Computed values

TlSrPbTaO<sub>6</sub> (R3, #146) | r²SCAN | density 9.16 g/cm³ | energy above competing phases 119 meV/atom | cohesive energy 5.33 eV/atom
ScIrF<sub>6</sub> (R-3, #148) | r²SCAN | volume 13.5 Å³ per atom
B2SO6 (I-42d) | GGA-PBE | density 2.67 g/cm³ | energy above competing phases 47 meV/atom | cohesive energy 5.57 eV/atom
TaNi<sub>2</sub> (Fd-3m, #227), no spin | r²SCAN | density 13.09 g/cm³ | cohesive energy 5.97 eV/atom | states at Fermi level 1.516 per eV per atom
Gd<sub>5</sub>Mo<sub>2</sub>O<sub>12</sub> (C2/m, #12) | r²SCAN | density 7.48 g/cm³ | cohesive energy 6.71 eV/atom
ZnCo2Se4 (Fd-3m) | HSE | calculated band gap 1.08 eV
2H-NiBaO₃ | r²SCAN | energy to give off O2 3.08 eV per molecule | mass that the first step gives off as O2 6.6 %
As<sub>4</sub>OS<sub>5</sub> (Cm, #8) | r2SCAN+D4 | net moment 0.00 μB per atom
CuBeInS<sub>3</sub> (Cc, #9) | HSE06, on the structure from r2SCAN, of the electrons alone, at long wavelengths | refractive index in HSE06 2.476 | birefringence in HSE06 0.019
L10 TiGa | r²SCAN | density 6.33 g/cm³ | energy above competing phases -18 meV/atom | cohesive energy 4.29 eV/atom | states at Fermi level 0.61 per eV per atom
LiMgVO<sub>4</sub> (Cmcm, #63) | GGA-PBE | energy of formation -2.53 eV per atom
Mg<sub>2</sub>ZnP<sub>2</sub> (Cm, #8) | HSEsol | calculated band gap 1.55 eV
CdI2-type CoBr<sub>2</sub> | r2SCAN+U+rVV10 | energy of formation -0.68 eV per atom [measured: formation enthalpy = -220.9 kJ/mol, or -0.7632 eV/atom (C6, 298 K)]
KBaPO<sub>4</sub> (Pnma, #62) | r²SCAN | energy of formation -2.90 eV per atom
Cs<sub>3</sub>LiGe<sub>4</sub> (Cmcm, #63) | r²SCAN | net moment 0.00 μB per atom
Cs<sub>2</sub>NaCuCl<sub>6</sub> (Fm-3m, #225) | r2SCAN+rVV10 | energy of formation -1.66 eV per atom